Simulation summary

r2SCAN+rVV10 predicts that ZnMe2 adsorbed on bare Cu(111) (coverage 1.14 per nm², reacted: split into ZnCH3 (on Cu) and CH3 (on Cu), 1 Zn-C bond opened) has a shortest bond from adsorbate Zn to surface Cu of 2.46 Å and a shortest bond from adsorbate C to surface Cu of 2.19 Å.